First-principles data

When Na_i in Na2Te2O5 (space group C2/c) is calculated with r2SCAN with HSE06 band edges (remark: further charges may be stable), the E(+/0) - E_VBM is 2.62 eV and the E_CBM - E(+/0) is 1.47 eV.

We ran PBE0 on Zn on Al's site next to a vacancy of Al in wurtzite AlN (space group P63mc) (remark: Zn_Al–v_Al(-4) may not be converged; Zn_Al–v_Al can rearrange into a lower defect; v_Al can rearrange into a lower defect) and found that its binding energy of the complex for Zn_Al′ + V_Al′′′ → (Zn_Al–V_Al)′′′′ (isolated defects minus complex) is -1.44 eV.

We ran HSE on the (10-1) surface of Sc7V9O24 (space group P1) (ending in O over VO, from the bulk band edges) and found that its electron affinity is 2.4 eV.

When V_Se in Sn2P2Se6 (space group P2_1/c) (4e site, x = 0.1, y = 0.19, z = 0.94, in the growth limit that most favours the defect) is calculated with r2SCAN+rVV10 with HSE06 band edges, the ΔEf(q = +2) with the Fermi energy at the VBM is 0.26 eV, the ΔEf(q = +1) with the Fermi energy at the VBM is 0.69 eV, the ΔEf(q = 0) with the Fermi energy at the VBM is 0.52 eV, the ΔEf(q = -1) with the Fermi energy at the VBM is 2.17 eV and the ΔEf(q = -2) with the Fermi energy at the VBM is 3.28 eV.